First-principles data

When one impact of a neutral 25 eV Ar atom on adsorbate-free monoclinic HfO<sub>2</sub>(001) surface after reconstruction (normal incidence aimed 1.65 Å from one O and 1.17 Å from another, these lying 0.1 Å and 1.7 Å below the top respectively, slab at 0 K, host's highest atom as depth zero with negative values above it) is calculated with r2SCAN molecular dynamics (remark: the total energy wasn't well conserved; one trajectory, not a mean), the slab kinetic energy at 34.6 fs is 4.38 eV, the slab kinetic energy at 40.8 fs is 6.73 eV, the slab kinetic energy at 85.1 fs is 8.95 eV, the slab kinetic energy at 143.1 fs is 10.32 eV, the slab kinetic energy at 185.1 fs is 11.24 eV and the slab kinetic energy at 242.1 fs is 8.97 eV.

When one impact of a neutral 35 eV Ar atom on initially clean buckled-dimer Si(100)-p(2×2) with 13.5 F atoms added per nm² (0° off-normal, 0 K slab, initial line of flight 0.72 Å from F (1.0 Å above z = 0) and 1.81 Å from Si (0.2 Å below), depth z positive into the slab from the outermost host atom) is calculated with r2SCAN molecular dynamics (remark: one trajectory, not a mean), the slab kinetic energy at 1 fs is 0.00 eV, the slab kinetic energy at 6 fs is 0.00 eV, the slab kinetic energy at 11 fs is 0.04 eV, the slab kinetic energy at 16.4 fs is 1.71 eV, the slab kinetic energy at 18.8 fs is 4.73 eV and the slab kinetic energy at 23.3 fs is 10.16 eV.